PtP2H2 (space group Pbca) by r2SCAN+rVV10 -> decomposition energy ΔE_d (compound minus competing phases) 88 meV per atom
OsMg2H6 (space group R-3) by r2SCAN meta-GGA -> decomposition energy ΔE_d (compound minus competing phases) -122 meV per atom
bismuth trichloride (space group P6_3/m) by optB86b-vdW -> decomposition energy ΔE_d (compound minus competing phases) 15 meV per atom
Hg2AlF5·2H2O (space group I4cm) by r2SCAN+rVV10 -> decomposition energy ΔE_d (compound minus competing phases) -13 meV per atom
AuBa2Li6 (space group P4mm) by r2SCAN+rVV10 -> decomposition energy ΔE_d (compound minus competing phases) 40 meV per atom
Cd2Ni3S2 (space group R-3m) by r2SCAN meta-GGA -> decomposition energy ΔE_d (compound minus competing phases) 57 meV per atom, electronic DOS g(E_F) 0.38 per eV per atom
Na3TlF6 (space group R3) by r2SCAN meta-GGA -> decomposition energy ΔE_d (compound minus competing phases) 3 meV per atom
ScLuK2S4 (space group P2/m) by HSE06 hybrid DFT -> decomposition energy ΔE_d (compound minus competing phases) 6 meV per atom
AcTe3S (space group P2_1/m) by r2SCAN+rVV10 -> decomposition energy ΔE_d (compound minus competing phases) 35 meV per atom, electronic DOS g(E_F) 0.21 per eV per atom
TiO5Se (space group P2_1/c) by r2SCAN+rVV10 -> decomposition energy ΔE_d (compound minus competing phases) 43 meV per atom
dicobalt phosphide (space group Fm-3m) by r2SCAN meta-GGA -> decomposition energy ΔE_d (compound minus competing phases) -96 meV per atom, electronic DOS g(E_F) 0.44 per eV per atom
Hf2CBi (space group P6_3/mmc) by r2SCAN meta-GGA -> decomposition energy ΔE_d (compound minus competing phases) 28 meV per atom, electronic DOS g(E_F) 0.41 per eV per atom
Cs2CuInCl6 (space group R3m) by rev-vdW-DF2 -> decomposition energy ΔE_d (compound minus competing phases) 17 meV per atom
Ti2MnB2 (space group P4/mbm) by r2SCAN meta-GGA -> decomposition energy ΔE_d (compound minus competing phases) -3 meV per atom, electronic DOS g(E_F) 0.26 per eV per atom
Ti2LaKO6 (space group Amm2) by r2SCAN meta-GGA -> decomposition energy ΔE_d (compound minus competing phases) -20 meV per atom
AuNa3Te2 (space group Ibam) by r2SCAN+rVV10 -> decomposition energy ΔE_d (compound minus competing phases) 30 meV per atom
Mo5Zn2Mg2N9 (space group P-6m2) by r2SCAN meta-GGA -> decomposition energy ΔE_d (compound minus competing phases) 34 meV per atom, electronic DOS g(E_F) 0.14 per eV per atom
SrMg4Zn (space group Cmcm) by r2SCAN meta-GGA -> decomposition energy ΔE_d (compound minus competing phases) 15 meV per atom
AgHgCO3F (space group P1) by r2SCAN meta-GGA -> decomposition energy ΔE_d (compound minus competing phases) 48 meV per atom
HgCaCl4 (space group P2_1/c) by r2SCAN+rVV10 -> decomposition energy ΔE_d (compound minus competing phases) 40 meV per atom
Zr3Tc3Si2B (space group P-62m) by r2SCAN meta-GGA -> decomposition energy ΔE_d (compound minus competing phases) 57 meV per atom, electronic DOS g(E_F) 0.56 per eV per atom
PdCa2H4 (space group I4/mmm) by r2SCAN+rVV10 -> decomposition energy ΔE_d (compound minus competing phases) 38 meV per atom, electronic DOS g(E_F) 0.14 per eV per atom
RuTc2Si2 (space group I4/mmm) by r2SCAN meta-GGA -> decomposition energy ΔE_d (compound minus competing phases) 7 meV per atom, electronic DOS g(E_F) 0.40 per eV per atom
AlCoLiSi (space group F-43m) by r2SCAN meta-GGA -> decomposition energy ΔE_d (compound minus competing phases) 64 meV per atom, electronic DOS g(E_F) 0.31 per eV per atom